{"formula": "alpha-quartz GeO2", "sg": "P3121", "case": "F on O's site next to Y on Ge's site, charge -2, atom: Y with 4 O at 2.11 to 3.01 Å and 1 F at 2.23 Å, part of the defect", "xc": "DFT-r2SCAN", "net Bader charge on Y in the ground state [e]": 2.21}
{"formula": "monoclinic hafnia", "case": "pair made of Hf-site Sr and Cu at an interstitial site (Sr(Hf)–Cu(i)), charge 0, spin 1/2, about C1 symmetry, nucleus: Cu with 4 O at 1.90 to 1.93 Å and 2 Hf at 2.55 Å, part of the defect and with the most spin", "xc": "DD-PBE0 on HSE06 geometries", "remark": "not checked against measurements", "⁶³Cu NQCC (eQV_zz/h) [MHz]": 13.8}
{"formula": "C diffusion along the coherent interface of Cu(111) with two sheets of h-BN", "case": "lattices matched 1:1 by surface cells, in-plane rotation 0°, BN lattice strained to fit by 0.7% and 0.7%", "xc": "rev-vdW-DF2", "remark": "the same calculation in r2SCAN missed its lab check; an idealized interface", "segregation energy relative to the most stable site in bulk Cu (negative = favourable) [eV]": -0.21}
{"formula": "reaction Ir(hfac)(CO)2(g) + 4 H2O(g) → Ir(s) + CF3CHO(g) + 2 CO2(g) + 3 CO(g) + 5/2 H2(g) + 3 HF(g)", "case": "hfac: hexafluoroacetylacetonate", "xc": "RPBE//rev-vdW-DF2", "remark": "this method missed its lab check, putting depositions too far uphill", "reaction energy without zero-point or thermal corrections [eV]": 1.93, "reaction free energy at 200 °C with each gas at 1 bar [eV]": -3.33, "reaction free energy at 300 °C with each gas at 1 bar [eV]": -4.26, "reaction free energy at 400 °C with each gas at 1 bar [eV]": -5.19}
{"formula": "Na/Y co-substituted wurtzite ZnO with cation-site fractions of 4.17% Na and 4.17% Y", "case": "fully relaxed, one Zn44Na2Y2O48 SQS, uniform switching through the layered hexagonal (P6_3/mmc) structure", "xc": "r²SCAN+rVV10", "volume per cation site (TS) [Å^3]": 23.01, "saddle-point c/a ratio": 1.298, "theoretical band gap (at the transition state) [eV]": 1.42}
{"formula": "a bilayer of MoSSe (S-Mo-Se from the bottom) on MoSSe (Se-Mo-S from the bottom) in AbA BcB stacking", "case": "at +2% biaxial strain, sites lettered from the bottom, anions in capitals", "xc": "r²SCAN+rVV10", "remark": "not checked against measurements", "interlayer charge transfer (electrons moved from the lower to the upper layer) [×10¹² cm⁻²]": 2.27}
{"formula": "bare Re(0001)", "case": "reaction NH3 → NH2* + H* (dissociative adsorption), 1.05 nm² cell", "xc": "r²SCAN+rVV10", "remark": "this method missed its lab check on barriers", "activation energy from the adsorbed state [eV]": 1.17, "transition state energy with respect to the isolated reactants [eV]": -0.06, "ΔE‡_rev [eV]": 1.61}
{"formula": "fluorinated β-Ga2O3(010), with 11.6 F per nm²", "case": "ligand transfer F* + SiH2Cl2 → Cl* + SiH2FCl, which hands Cl to a top Ga atom (originally bonded to 3 F and 2 O), 1.37 nm² cell", "xc": "r²SCAN+rVV10", "remark": "the ligand ends on another atom; the surface is metastable, as it has a lower form", "Cl-Ga separation in the product between the intended bonding partners [Å]": 3.57}
{"formula": "excess hydrogen atom in a-Ta50C25N25", "case": "not ZPE-corrected, lowest-energy site of one cell, surrounding Ta atoms at 1.90, 2.05 and 2.15 Å", "xc": "RPBE on rescaled r²SCAN geometries", "remark": "not checked against measurements; a cell of the glass isn't fully settled; a learned potential made the glass", "solution energy per atom at the most stable site relative to H2 gas [eV]": -0.36}
{"formula": "α-cristobalite SiO2(101) with 4.9 single silanols per nm²", "case": "band of the O-H stretch of weakly hydrogen-bonded OH bonded to Si (the higher in wavenumber of 2 such; 2 modes per cell) at the reacting site before the step O-H* + SiMe3(NC4H8) → O-SiMe2(NC4H8)* + CH4, 1.6 nm² cell", "xc": "r²SCAN+rVV10", "average interatomic distance in the bonds that stretch [Å]": 0.964, "Cartesian interatomic force constant along the bond [eV/Å²]": 48.9, "H-bond length d(H···O) [Å]": 2.55}
{"formula": "zircon-type ZrSiO4", "case": "pair made of O-site F and H at an interstitial site (F(O)–H(i)), charge +1, spin 1/2, about C1 symmetry, nucleus: Zr with 7 O at 2.12 to 2.49 Å and 1 F at 2.35 Å, with the most spin", "xc": "DFT-HSE06", "remark": "hardly checked against measurements for such a metal; this charge is never the stable one; much of the isotropic part may be the PAW potential's error; the isotropic part is numerically unsure by about 3 MHz; the orbital term is left out, and may be large; the isotropic part lacks core polarization", "smallest-magnitude principal value of the ⁹¹Zr hyperfine tensor [MHz]": 130, "intermediate-magnitude principal value of the ⁹¹Zr hyperfine tensor [MHz]": 146, "A(⁹¹Zr) principal value (largest in magnitude) [MHz]": 220}
{"formula": "an N dangling bond (backed by two Si) near the interface of nitrided SiO2 on Si(110)", "case": "0.3 Å into the amorphous SiO2 from interface 2, total charge 0, reaction: N-H + H′2 → N-H′ + HH′", "xc": "HSE06 + transition-state theory with a kT/h prefactor", "remark": "one path at one site in one model; this method missed its lab check", "log10 of the forward rate constant (s⁻¹) from the ZPE-corrected barrier at 125 °C": -26.8, "log10 of the forward rate constant (s⁻¹) from the ZPE-corrected barrier at 400 °C": -10.3, "log10 k_−1 (k_−1 in s⁻¹, reverse step, ZPE-corrected) at 125 °C": -26.8, "log10 k_−1 (k_−1 in s⁻¹, reverse step, ZPE-corrected) at 400 °C": -10.4}